Computed values

r2SCAN gives a (101)-oriented surface of Sc5Rh2Ga4 in Pbam a workfunction of 3.5 eV.
r2SCAN predicts that a (02-21)-oriented surface of U2GaAl3 in R-3m has a workfunction of 3.7 eV.
r2SCAN predicts that a (211)-oriented surface of Ho2Cu2Zn in P4/mbm has a workfunction of 3.5 eV.
r2SCAN gives the (211) surface of YAl in Pm-3m a workfunction of 3.1 eV.
r2SCAN gives a (210)-oriented surface of ScNiGe in Pnma (non-spin-polarized) a workfunction of 4.2 eV.
r2SCAN predicts that a (21-30)-oriented surface of Th5NiBi3 in P63/mcm (non-spin-polarized) has a workfunction of 3.5 eV.
r2SCAN+rVV10 gives a (10-12)-oriented surface of Sc4Bi3Te in P63/mmc a workfunction of 3.9 eV.
r2SCAN predicts that a (21-30)-oriented surface of lithium monoboride in P63/mmc has a workfunction of 2.8 eV.
r2SCAN predicts that a (111)-oriented surface of double perovskite La2CoIrO6 has a workfunction of 4.5 eV.
r2SCAN gives a (10-13)-oriented surface of Ni2ZrGe in P63/mmc a workfunction of 4.0 eV.
r2SCAN+rVV10 predicts that the (111) surface of Sc2Au2Sn in P4/mbm has a workfunction of 3.9 eV.
r2SCAN predicts that a (01-12)-oriented surface of Mn6Fe7 in R-3m has a workfunction of 4.2 eV.
r2SCAN+rVV10 predicts that a (010)-oriented surface of YVB4 in Pbam has a workfunction of 4.3 eV.
r2SCAN+rVV10 gives the (20-21) surface of Ti3NiZn2 in P-3m1 a workfunction of 3.8 eV.
r2SCAN predicts that a (30-31)-oriented surface of WRh3 in P63/mmc has a workfunction of 4.9 eV.
r2SCAN predicts that a (100)-oriented surface of La3AuO in Pnma has a workfunction of 2.5 eV.
r2SCAN predicts that a (100)-oriented surface of SrNiSn3 in I4mm (non-spin-polarized) has a workfunction of 3.8 eV.
r2SCAN+rVV10 gives a (130)-oriented surface of Nd3ZnO in Cmcm a workfunction of 3.0 eV.
r2SCAN+rVV10 predicts that a (100)-oriented surface of In2BiSe in I41/amd has a workfunction of 4.2 eV.
r2SCAN predicts that a (102)-oriented surface of YTi2Ir2 in I4/mmm has a workfunction of 3.3 eV.
r2SCAN predicts that a (211)-oriented surface of Cr5Si3 in I4/mcm (non-spin-polarized) has a workfunction of 4.7 eV.
r2SCAN+rVV10 gives a (110)-oriented surface of Ag4SnSe5 in I4/m a workfunction of 5.1 eV.
r2SCAN gives a (112)-oriented surface of Na2Cu4In3 in C2/m a workfunction of 2.6 eV.
r2SCAN+rVV10 predicts that a (100)-oriented surface of SrPd2Bi2 in P21/m has a workfunction of 4.0 eV.
r2SCAN gives the (301) surface of Pt8Cd in I4/mmm a workfunction of 5.4 eV.
r2SCAN gives a (110)-oriented surface of SrPt5Si2 in Immm a workfunction of 3.9 eV.
r2SCAN predicts that a (131)-oriented surface of Ba5ScO6 in C2/m has a workfunction of 2.5 eV.
LDA gives the (111) surface of Zr2PdSb3 in P-4m2 a workfunction of 4.5 eV.
r2SCAN gives a (102)-oriented surface of Zr4PdCd in P4/mmm a workfunction of 4.0 eV.
PBEsol gives a (10-10)-oriented surface of Pd7B3 in P63mc a workfunction of 4.8 eV.
r2SCAN predicts that a (001)-oriented surface of Hf3Zr2Ge3 in Cmcm has a workfunction of 3.4 eV.
r2SCAN gives a (11-20)-oriented surface of GdFe4B in P6/mmm a workfunction of 3.7 eV.